DFT results

vanadium tungsten nitride (VWN₂) (P-3m1) was studied in PET-OMat-S (machine-learned potential), where its bulk elastic modulus equals 350 GPa.

Within PET-MAD-S 1.6 (machine-learned potential), Ga₂B₂N₃P (Cm) is found to have a ΔE_f of -0.47 eV per atom.

CaLa2FeO6 (R-3) (on the lattice of SrLa2FeO6) was studied in DFT-LDA, where its total magnetic moment per atom equals 0.20 μ_B/atom.

Within MACE-MPA-0 (machine-learned potential), CoAl (cobalt aluminide) (P3m1) is found to have an atomic volume of 12.9 Å3/atom.